Crystal  Case  Functional  Remark  log10 of the equilibrium fractional coverage of the molecular (non-dissociated) precursor state at 250 °C, ignoring its reactions
bare (100) face of TiN  tricarbonyl(1,3-cyclohexadiene)ruthenium adsorbed on a full inhibitor layer of butylphosphonic acid (bound by BuPO3H2 → PC4H10O3* + ½ H2; 5.6 per nm²), at a gas pressure of 10 Pa, in a 1.78 nm² simulation cell  transition-state theory on optB88-vdW//r2SCAN+rVV10  not checked against measurements; its electronic state is in doubt; with estimated vibrations  -10.3